DFT results

We ran hybrid DFT (HSE06) on Br replacing Te (site 3 of 3) in GeBi₄STe₆ [P3̄m1, No. 164] (on 1 of 18 sublattice sites) and found that its theoretical largest Eg near the Fermi energy is 0.747 eV and its theoretical occupied-unoccupied gap is 0.000 eV.
When AuKCl₄ [P2₁/c, No. 14] is calculated with HSE06@PBE (remark: doubtful), the theoretical largest Eg near the Fermi energy is 2.749 eV.